Calculated properties

Ni6PtPdCo2Fe6 [No. 42] by DFT-PBEsol => theoretical band-gap energy 0.0 eV
ZnAg2F5 [No. 9], point defect Cd_Zn, 1 in 4 by DFT-PBEsol => substitution energy 0.3 eV